Relaxed structures from a DFT study of these cases:
- atomic P on the Si-terminated TaSi2(10-12) surface; 1.0 P atoms/nm²
- subsurface interstitial P under the Si-terminated TaSi2(10-12) surface; 1.0 P atoms/nm²
- inward diffusion of P at the Si-terminated TaSi2(10-12) surface; 1.0 P atoms/nm²
- outward diffusion of P at the Si-terminated TaSi2(10-12) surface; 1.0 P atoms/nm²
- the transition state for diffusion of P into the Si-terminated TaSi2(10-12) surface; 1.0 P atoms/nm²

They can include metastable forms, forms that only their symmetry keeps from distorting, and reference structures, such as a clean host or a free molecule. Many lattices were held, and may come from another functional. Learned potentials proposed many of the starting structures, and made any amorphous part.

A slab (1 P, 52 Si and 24 Ta atoms), relaxed in rev-vdW-DF2 with the first 24 atoms held:
77
Lattice="9.6002 0 0 0 10.607 0 0 0 23.9" pbc="T T F"
Si 1.147 6.573 5.538
Si 5.947 6.573 5.538
Si 3.547 10.157 5.5
Si 8.347 10.157 5.5
Si 2.4 2.47 5.988
Si 7.2 2.47 5.988
Si 3.654 5.536 6.361
Si 8.454 5.536 6.361
Ta 1.2 9.047 6.38
Ta 6 9.047 6.38
Ta 0 1.433 6.81
Ta 4.8 1.433 6.81
Ta 1.2 4.425 7.24
Ta 6 4.425 7.24
Si 3.654 7.937 7.259
Si 8.454 7.937 7.259
Si 2.4 0.395 7.632
Si 7.2 0.395 7.632
Si 3.547 3.315 8.12
Si 8.347 3.315 8.12
Si 1.147 6.899 8.082
Si 5.947 6.899 8.082
Si 0 9.819 8.569
Si 4.8 9.819 8.569
Si 1.258 2.274 8.908
Si 6.057 2.268 8.929
Ta 3.592 5.795 8.98
Ta 8.398 5.78 8.97
Ta 2.387 8.774 9.415
Ta 7.196 8.775 9.413
Ta 3.6 1.174 9.813
Si 1.26 4.699 9.811
Si 6.038 4.679 9.83
Ta 8.382 1.155 9.868
Si 4.788 7.754 10.216
Si 9.59 7.775 10.231
Si 1.132 0.059 10.664
Si 5.941 0.058 10.709
Si 8.339 3.635 10.696
Si 3.588 3.659 10.671
Si 7.186 6.551 11.125
Si 2.391 6.595 11.173
Ta 1.21 2.56 11.521
Si 3.648 9.658 11.538
Ta 6.012 2.537 11.552
Si 8.367 9.577 11.685
Ta 0.006 5.526 11.963
Ta 4.815 5.567 12.033
Si 3.697 1.463 12.425
Ta 5.951 8.491 12.379
Si 8.506 1.35 12.528
Ta 1.152 8.52 12.471
Si 2.455 4.489 12.762
Si 7.202 4.509 12.818
Si 1.336 0.452 13.059
Si 8.296 7.459 13.176
Si 5.888 0.345 13.272
Si 3.52 7.46 13.344
Si 9.565 3.344 13.622
Si 4.876 3.253 13.857
Si 1.344 6.303 14.127
Ta 3.51 9.924 14.128
Si 6.137 6.481 14.321
Ta 2.398 2.351 14.488
Ta 7.242 2.141 14.639
Ta 3.68 5.25 14.902
Ta 8.514 5.325 14.871
Si 0.061 8.012 15.092
Si 5.725 8.822 15.071
Ta 0.209 10.573 15.191
Si 4.748 1.291 15.349
P 7.404 10.361 15.536
Si 6.071 4.429 15.741
Si 0.087 2.516 15.864
Si 1.383 4.522 15.891
Si 3.64 7.729 15.87
Si 2.054 9.399 16.407

A slab (1 P, 52 Si and 24 Ta atoms), relaxed in rev-vdW-DF2 with the first 24 atoms held:
77
Lattice="9.6002 0 0 0 10.607 0 0 0 23.9" pbc="T T F"
Si 1.147 6.573 5.538
Si 5.947 6.573 5.538
Si 3.547 10.157 5.5
Si 8.347 10.157 5.5
Si 2.4 2.47 5.988
Si 7.2 2.47 5.988
Si 3.654 5.536 6.361
Si 8.454 5.536 6.361
Ta 1.2 9.047 6.38
Ta 6 9.047 6.38
Ta 0 1.433 6.81
Ta 4.8 1.433 6.81
Ta 1.2 4.425 7.24
Ta 6 4.425 7.24
Si 3.654 7.937 7.259
Si 8.454 7.937 7.259
Si 2.4 0.395 7.632
Si 7.2 0.395 7.632
Si 3.547 3.315 8.12
Si 8.347 3.315 8.12
Si 1.147 6.899 8.082
Si 5.947 6.899 8.082
Si 0 9.819 8.569
Si 4.8 9.819 8.569
Si 1.258 2.275 8.926
Si 6.053 2.265 8.929
Ta 3.584 5.789 8.984
Ta 8.388 5.788 8.979
Ta 2.398 8.764 9.414
Ta 7.195 8.771 9.419
Ta 3.596 1.161 9.827
Ta 8.398 1.166 9.849
Si 1.24 4.674 9.827
Si 6.04 4.678 9.826
Si 0 7.753 10.23
Si 4.793 7.754 10.216
Si 1.144 0.051 10.646
Si 5.943 0.061 10.725
Si 3.549 3.649 10.684
Si 8.335 3.654 10.681
Si 2.369 6.586 11.162
Si 7.182 6.583 11.153
Ta 1.223 2.504 11.578
Ta 5.999 2.547 11.559
Si 3.675 9.64 11.555
Si 8.444 9.628 11.554
Ta 4.786 5.565 11.974
Ta 9.584 5.563 11.963
Si 3.714 1.432 12.418
Ta 5.993 8.523 12.406
Ta 1.194 8.578 12.438
Si 8.418 1.426 12.46
Si 2.393 4.527 12.769
Si 7.151 4.528 12.783
P 1.098 0.395 13.228
Si 3.548 7.445 13.272
Si 8.333 7.427 13.299
Si 5.981 0.348 13.38
Si 9.556 3.362 13.624
Si 4.768 3.274 13.829
Ta 3.513 9.92 14.145
Ta 8.46 9.866 14.134
Si 1.175 6.349 14.219
Si 6.007 6.454 14.286
Ta 2.372 2.253 14.469
Ta 7.161 2.368 14.488
Ta 8.4 5.242 14.911
Ta 3.605 5.29 14.903
Si 1.272 8.622 15.137
Si 6.007 8.939 15.058
Si 4.888 1.285 15.379
Si 0.993 0.353 15.607
Si 5.939 4.408 15.72
Si 8.719 7.638 15.729
Si 3.869 7.723 15.696
Si 1.303 4.39 15.765
Si 9.431 2.479 15.855

A slab (1 P, 52 Si and 24 Ta atoms), relaxed in rev-vdW-DF2 with the first 24 atoms held:
77
Lattice="9.6002 0 0 0 10.607 0 0 0 23.9" pbc="T T F"
Si 1.147 6.573 5.538
Si 5.947 6.573 5.538
Si 3.547 10.157 5.5
Si 8.347 10.157 5.5
Si 2.4 2.47 5.988
Si 7.2 2.47 5.988
Si 3.654 5.536 6.361
Si 8.454 5.536 6.361
Ta 1.2 9.047 6.38
Ta 6 9.047 6.38
Ta 0 1.433 6.81
Ta 4.8 1.433 6.81
Ta 1.2 4.425 7.24
Ta 6 4.425 7.24
Si 3.654 7.937 7.259
Si 8.454 7.937 7.259
Si 2.4 0.395 7.632
Si 7.2 0.395 7.632
Si 3.547 3.315 8.12
Si 8.347 3.315 8.12
Si 1.147 6.899 8.082
Si 5.947 6.899 8.082
Si 0 9.819 8.569
Si 4.8 9.819 8.569
Si 6.068 2.293 8.916
Si 1.279 2.376 8.885
Ta 3.544 5.793 9.012
Ta 8.37 5.791 9.01
Ta 7.195 8.733 9.423
Ta 2.417 8.774 9.426
Ta 3.66 1.208 9.776
Ta 8.415 1.155 9.848
Si 6.004 4.68 9.841
Si 1.195 4.692 9.868
Si 4.802 7.692 10.234
Si 1.219 0.335 10.314
Si 0 7.714 10.34
Si 6.091 0.123 10.644
Si 8.3 3.632 10.715
Si 3.504 3.655 10.7
Si 7.123 6.528 11.178
Si 2.281 6.558 11.234
Si 4.039 9.769 11.379
Ta 1.154 2.544 11.6
Ta 5.969 2.535 11.569
Si 8.361 9.53 11.619
P 1.927 9.518 11.834
Ta 4.724 5.526 12.01
Ta 9.514 5.488 12.057
Si 3.631 1.482 12.408
Si 8.435 1.367 12.458
Ta 5.893 8.466 12.476
Si 2.366 4.417 12.853
Si 7.099 4.45 12.857
Ta 0.704 8.066 13.067
Si 5.876 0.356 13.268
Si 3.333 7.278 13.446
Si 0.941 0.368 13.482
Si 7.929 7.224 13.494
Si 4.759 3.184 13.857
Si 9.549 3.209 13.864
Ta 3.418 9.819 14.002
Ta 8.227 9.81 14.168
Si 5.832 6.279 14.322
Ta 2.344 2.192 14.516
Ta 7.145 2.202 14.525
Si 1.193 6.046 14.494
Ta 3.552 5.105 15.016
Ta 8.319 5.131 15.017
Si 5.822 9.1 15.16
Si 4.805 1.096 15.367
Si 1.11 9.389 15.503
Si 9.554 1.181 15.569
Si 9.095 7.637 15.698
Si 5.948 4.247 15.8
Si 4.083 7.577 15.779
Si 1.087 4.091 15.902

A slab (1 P, 52 Si and 24 Ta atoms), relaxed in rev-vdW-DF2 with the first 24 atoms held:
77
Lattice="9.6002 0 0 0 10.607 0 0 0 23.9" pbc="T T F"
Si 1.147 6.573 5.538
Si 5.947 6.573 5.538
Si 3.547 10.157 5.5
Si 8.347 10.157 5.5
Si 2.4 2.47 5.988
Si 7.2 2.47 5.988
Si 3.654 5.536 6.361
Si 8.454 5.536 6.361
Ta 1.2 9.047 6.38
Ta 6 9.047 6.38
Ta 0 1.433 6.81
Ta 4.8 1.433 6.81
Ta 1.2 4.425 7.24
Ta 6 4.425 7.24
Si 3.654 7.937 7.259
Si 8.454 7.937 7.259
Si 2.4 0.395 7.632
Si 7.2 0.395 7.632
Si 3.547 3.315 8.12
Si 8.347 3.315 8.12
Si 1.147 6.899 8.082
Si 5.947 6.899 8.082
Si 0 9.819 8.569
Si 4.8 9.819 8.569
Si 1.26 2.273 8.932
Si 6.067 2.278 8.905
Ta 3.584 5.78 8.983
Ta 8.39 5.797 8.982
Ta 2.399 8.765 9.411
Ta 7.2 8.759 9.414
Ta 8.405 1.167 9.803
Si 1.238 4.684 9.828
Si 6.041 4.705 9.813
Ta 3.593 1.15 9.876
Si 0.007 7.751 10.242
Si 4.796 7.76 10.219
Si 5.945 0.061 10.616
Si 1.165 0.052 10.699
Si 3.528 3.643 10.7
Si 8.36 3.666 10.664
Si 2.371 6.573 11.167
Si 7.196 6.586 11.174
Ta 5.968 2.576 11.51
Si 8.456 9.647 11.519
Ta 1.203 2.533 11.568
Si 3.615 9.551 11.67
Ta 0.002 5.56 12.009
Ta 4.792 5.574 11.966
Si 8.413 1.518 12.37
Ta 5.999 8.51 12.434
Ta 1.179 8.539 12.466
Si 3.733 1.337 12.553
Si 2.386 4.503 12.814
Si 7.191 4.506 12.764
Si 6.155 0.444 12.965
Si 0.906 0.46 13.204
Si 3.564 7.524 13.255
Si 8.34 7.395 13.358
Si 4.757 3.345 13.697
Si 0.007 3.23 13.829
Ta 8.258 9.902 14.083
Si 5.993 6.356 14.229
Si 1.238 6.405 14.294
Ta 7.152 2.286 14.484
Ta 2.373 2.168 14.606
P 2.388 10.079 14.699
Ta 4.737 10.434 14.832
Ta 8.403 5.164 14.916
Ta 3.631 5.295 14.918
Si 0.723 8.682 15.182
Si 6.359 8.549 15.32
Si 9.501 1.292 15.391
Si 1.192 4.333 15.726
Si 4.124 7.766 15.69
Si 6.017 4.314 15.768
Si 4.816 2.166 15.883
Si 8.399 7.498 15.949

A slab (1 P, 52 Si and 24 Ta atoms), relaxed in rev-vdW-DF2 with the first 24 atoms held:
77
Lattice="9.6002 0 0 0 10.607 0 0 0 23.9" pbc="T T F"
Si 1.147 6.573 5.538
Si 5.947 6.573 5.538
Si 3.547 10.157 5.5
Si 8.347 10.157 5.5
Si 2.4 2.47 5.988
Si 7.2 2.47 5.988
Si 3.654 5.536 6.361
Si 8.454 5.536 6.361
Ta 1.2 9.047 6.38
Ta 6 9.047 6.38
Ta 0 1.433 6.81
Ta 4.8 1.433 6.81
Ta 1.2 4.425 7.24
Ta 6 4.425 7.24
Si 3.654 7.937 7.259
Si 8.454 7.937 7.259
Si 2.4 0.395 7.632
Si 7.2 0.395 7.632
Si 3.547 3.315 8.12
Si 8.347 3.315 8.12
Si 1.147 6.899 8.082
Si 5.947 6.899 8.082
Si 0 9.819 8.569
Si 4.8 9.819 8.569
Si 1.255 2.27 8.929
Si 6.051 2.265 8.929
Ta 3.589 5.789 8.981
Ta 8.389 5.788 8.973
Ta 2.393 8.766 9.418
Ta 7.189 8.767 9.409
Ta 3.597 1.164 9.833
Ta 8.397 1.165 9.822
Si 1.244 4.674 9.824
Si 6.043 4.675 9.827
Si 9.598 7.747 10.234
Si 4.791 7.75 10.215
Si 1.142 0.058 10.7
Si 5.936 0.056 10.722
Si 3.544 3.657 10.7
Si 8.351 3.652 10.695
Si 2.376 6.576 11.166
Si 7.19 6.564 11.158
Ta 1.203 2.548 11.548
Si 8.445 9.638 11.529
Ta 6.005 2.542 11.552
Si 3.657 9.636 11.562
Ta 0.004 5.557 11.968
Ta 4.803 5.561 11.978
Si 3.664 1.433 12.435
Si 8.443 1.43 12.414
Ta 5.995 8.512 12.395
Ta 1.172 8.54 12.457
Si 2.378 4.525 12.795
Si 7.185 4.508 12.797
Si 1.115 0.399 13.223
Si 3.533 7.429 13.27
Si 8.339 7.387 13.297
Si 5.945 0.353 13.359
Si 0.024 3.275 13.824
Si 4.795 3.275 13.805
Ta 8.326 9.84 14.079
Ta 3.522 9.904 14.178
Si 1.192 6.4 14.308
Si 5.981 6.426 14.3
Ta 2.415 2.223 14.521
Ta 7.21 2.3 14.49
Ta 8.422 5.241 14.919
Ta 3.605 5.253 14.926
Si 5.958 8.868 15.033
Si 1.129 8.912 15.142
Si 0.028 1.164 15.291
Si 4.928 1.327 15.385
Si 1.196 4.324 15.72
Si 5.985 4.359 15.705
Si 3.712 7.69 15.682
Si 8.703 7.681 15.723
P 1.995 0.214 16.267

A slab (1 P, 52 Si and 24 Ta atoms), relaxed in rev-vdW-DF2 with the first 24 atoms held:
77
Lattice="9.6002 0 0 0 10.607 0 0 0 23.9" pbc="T T F"
Si 1.147 6.573 5.538
Si 5.947 6.573 5.538
Si 3.547 10.157 5.5
Si 8.347 10.157 5.5
Si 2.4 2.47 5.988
Si 7.2 2.47 5.988
Si 3.654 5.536 6.361
Si 8.454 5.536 6.361
Ta 1.2 9.047 6.38
Ta 6 9.047 6.38
Ta 0 1.433 6.81
Ta 4.8 1.433 6.81
Ta 1.2 4.425 7.24
Ta 6 4.425 7.24
Si 3.654 7.937 7.259
Si 8.454 7.937 7.259
Si 2.4 0.395 7.632
Si 7.2 0.395 7.632
Si 3.547 3.315 8.12
Si 8.347 3.315 8.12
Si 1.147 6.899 8.082
Si 5.947 6.899 8.082
Si 0 9.819 8.569
Si 4.8 9.819 8.569
Si 1.252 2.265 8.929
Si 6.058 2.275 8.927
Ta 3.588 5.787 8.98
Ta 8.384 5.789 8.984
Ta 2.394 8.771 9.419
Ta 7.198 8.764 9.414
Ta 3.598 1.166 9.849
Ta 8.395 1.161 9.827
Si 1.24 4.677 9.826
Si 6.04 4.673 9.826
Si 4.8 7.752 10.23
Si 9.592 7.754 10.216
Si 5.942 0.049 10.646
Si 1.142 0.06 10.727
Si 8.348 3.649 10.684
Si 3.534 3.652 10.681
Si 2.381 6.581 11.153
Si 7.168 6.586 11.161
Ta 1.198 2.546 11.56
Ta 6.022 2.503 11.578
Si 3.642 9.629 11.552
Si 8.475 9.64 11.554
Ta 4.783 5.561 11.962
Ta 9.585 5.565 11.976
Si 8.512 1.432 12.417
Ta 1.19 8.521 12.406
Ta 5.993 8.578 12.44
Si 3.614 1.425 12.462
Si 2.351 4.526 12.785
Si 7.191 4.528 12.769
P 5.9 0.392 13.231
Si 3.534 7.426 13.296
Si 8.345 7.444 13.272
Si 1.179 0.341 13.396
Si 4.752 3.362 13.62
Si 9.568 3.275 13.825
Ta 3.656 9.864 14.133
Ta 8.311 9.918 14.144
Si 5.974 6.35 14.216
Si 1.207 6.452 14.288
Ta 7.169 2.252 14.471
Ta 2.358 2.366 14.491
Ta 3.6 5.24 14.913
Ta 8.405 5.29 14.903
Si 6.072 8.624 15.141
Si 1.209 8.927 15.061
Si 0.071 1.3 15.383
Si 5.767 0.361 15.601
Si 1.137 4.407 15.72
Si 3.913 7.64 15.726
Si 8.654 7.725 15.694
Si 6.109 4.401 15.773
Si 4.632 2.507 15.858
